r2SCAN+U+rVV10 gives orthorhombic vanadium(III) oxide chloride (VOCl) [Pmmn] an E_form of -2.10 eV atom⁻¹. As measured, it has a formation enthalpy of -602.5 kJ/mol (298 K).
r2SCAN gives monoclinic Mg7Au2In [C2/m] an E_form of -0.34 eV atom⁻¹.
r2SCAN predicts that orthorhombic NbSn [Pnma] has an E_form of 0.05 eV atom⁻¹.
r2SCAN predicts that hexagonal HfMn6Sn6 [P6/mmm] has an E_form of -0.09 eV atom⁻¹.
r2SCAN gives MgZr5N6 [C2/m] an E_form of -1.84 eV atom⁻¹.
r2SCAN+rVV10 gives InSbSe3 [Pnma] an E_form of -0.49 eV atom⁻¹.
r2SCAN+rVV10 gives rhombohedral C5N4 [R3c] an E_form of 0.74 eV atom⁻¹.
r2SCAN predicts that trigonal RbK2TbV2O8 [P-3m1] has an E_form of -2.81 eV atom⁻¹.
r2SCAN gives InTe3 [P21/m] an E_form of -0.18 eV atom⁻¹.
r2SCAN gives cubic titanium monophosphide (TiP) [F-43m] an E_form of -0.64 eV atom⁻¹. Experimentally, TiP (P63/mmc) has a formation enthalpy of -282.8 kJ/mol (298 K, relative to red phosphorus).
r2SCAN gives orthorhombic Na2HoMoO4(PO4) [Ibca] an E_form of -2.72 eV atom⁻¹.
r2SCANh gives monoclinic Y4C7 [P21/c] an E_form of -0.45 eV atom⁻¹.
r2SCAN+rVV10 gives Cd2ZnSe2S [Cmc21] an E_form of -0.79 eV atom⁻¹.
r2SCAN+rVV10 predicts that In4SnSe4 [Pa-3] has an E_form of -0.60 eV atom⁻¹.
r2SCAN+D4 gives ZrTa2Se6 [C2/m] an E_form of -1.11 eV atom⁻¹.
r2SCAN predicts that triclinic ordered CuIn0.5Ga0.5Se0.5S1.5 [P1] has an E_form of -0.64 eV atom⁻¹.
r2SCAN gives rhombohedral GdMo16O44 [R-3] an E_form of -2.20 eV atom⁻¹.
r2SCAN predicts that monoclinic Zr6N5 [C2/m] has an E_form of -1.80 eV atom⁻¹.
HSE06 predicts that trigonal LaAlTeO6 [P-31c] has an E_form of -2.45 eV atom⁻¹.
r2SCAN predicts that Ca24Ru5MoO36 [P-3] has an E_form of -2.72 eV atom⁻¹.
PBEsol predicts that orthorhombic zirconium digermanide (ZrGe2) [Cmcm] has an E_form of -0.70 eV atom⁻¹.
r2SCAN+rVV10 predicts that monoclinic AgCd2InS4 [Cm] has an E_form of -0.65 eV atom⁻¹.
r2SCAN gives hexagonal YSc7B16 [P6/mmm] an E_form of -0.86 eV atom⁻¹.
r2SCAN+rVV10 predicts that monoclinic Bi3AlS6 [P21/m] has an E_form of -0.59 eV atom⁻¹.